First-principles data

When the (11-20) surface of wurtzite CdSe in P63mc (4.3 Å film) is calculated with PBE (remark: doubtful: it includes the strain energy of another functional's geometry), the surface energy γ is 0.20 J/m2. We ran MEAM (force field) on the (001) surface of CoCu2 in I4/mmm (11.0 Å film) and found that its surface energy γ is 1.39 J/m2. We ran PBE on SrGeMoO6 (11-20) in P312 (7.7 Å thick film) and found that its surface energy γ is 0.68 J/m2. We ran PW91+U on chalcopyrite copper aluminum disulfide (110) (7.6 Å thick film) (remark: doubtful: it includes the strain energy of another functional's geometry) and found that its surface energy γ is 0.55 J/m2. We ran PBE on TaZrCu (100) in I4mm (5.8 Å thick film) (remark: doubtful: it includes the strain energy of another functional's geometry) and found that its surface energy γ is 2.20 J/m2. We ran rev-vdW-DF2 on rock-salt hafnium nitride (001) in Fm-3m (4.5 Å thick film) (remark: doubtful: it includes the strain energy of another functional's geometry) and found that its surface energy γ is 1.89 J/m2. We ran PBE on the (11-20) surface of InAlAsSb in R3m (8.8 Å film) and found that its surface energy γ is 0.49 J/m2. We ran LDA on LiNbO3-type lithium tantalate (11-20) (7.6 Å thick film) and found that its surface energy γ is 1.70 J/m2.